First-principles data

HSE06 on r2SCAN geometries predicts that an O atom (bonded to 1 In, 1 Ga and 1 Zn; 3.38 Å from the defect) at interstitial H (charge -1; as a hydroxyl; nearest metals Ga at 2.3 Å, Zn at 2.4 Å, In at 2.6 Å, Zn at 2.9 Å and In at 3.0 Å) in amorphous InGaZnO$_4$ with a low mass density of 4.75 g cm⁻³ (remark: such values missed their lab check; a learned potential made the glass; metals trap two of the electrons, and in HSE06 such forms are almost never as stable as charge +1) has a C_Q (e²qQ/h) of ¹⁷O of 6.03 MHz.